Computed values

revTPSS run on Zn2SnGeS6 (R3) (remark: doubtful: the gap is so narrow that the bands may be inverted) finished: hole effective mass mh* harmonically averaged over directions = 0.662 m₀
DFT-PBEsol run on 1H-CaAlSi finished: DOS near EF (about ±0.4 eV) = 0.355 states/eV per atom
DFT (r2SCAN) run on matlockite (PbFCl) (P4/nmm) finished: lattice parameter a = 4.107 Å, unit-cell parameter c = 7.246 Å; vs experiment: a = 4.106, c = 7.23 Å (matlockite, 299 K, X-ray diffraction)
DFT-PBE run on Sn2STe (Cm), (010) surface, 4.3 Å film finished: ionization energy = 4.75 eV